tetragonal TaMo2 (space group I4/mmm, #139), spin-orbit: if heavy
functional: the Boltzmann equation for a metal (r²SCAN, scaled by Ziman's formula, with PBEsol's spin-orbit correction)
ρ_ph(77 K) from Ziman's formula (r2SCAN, with any SOC correction): 0.53 micro-ohm cm